First-principles data

Q: What does HSEsol+SOC give for Al$_2$Ti (#194) (using the ScAl$_2$ cell parameters)?
A: The calculated band gap is 0.00 eV.

Task: estimate the HSE06+D3(BJ) result for PtZrSTeSe$_2$ (#8) (remark: doubtful).
Answer: calculated band gap 0.23 eV

Task: estimate the DFT-HSE06 result for GaIn$_2$PAs$_2$ (#8).
Answer: calculated band gap 0.65 eV

Task: estimate the GAM result for Mg2STe (P3m1) (at 1 GPa).
Answer: calculated band gap 1.61 eV

Task: estimate the DFT-HSE06 result for WSc$_6$O$_{12}$ (#148) (+5.4% [1$\bar{1}$00]/[0001] shear strain).
Answer: calculated band gap 4.70 eV

Q: What does DFT-r2SCAN give for Ca3Tl3SeS2Cl3 (Cm) (-2% uniaxial strain along [100])?
A: The calculated band gap is 2.83 eV.

Task: estimate the PBEsol+DMFT result for RbRhS2 (P-3m1).
Answer: calculated band gap 1.43 eV

Q: What does DFT (LDA) give for thortveitite-type Sc$_2$Ge$_2$O$_7$ (under biaxial strain of -0.75% in the (100) plane)?
A: The calculated band gap is 4.44 eV.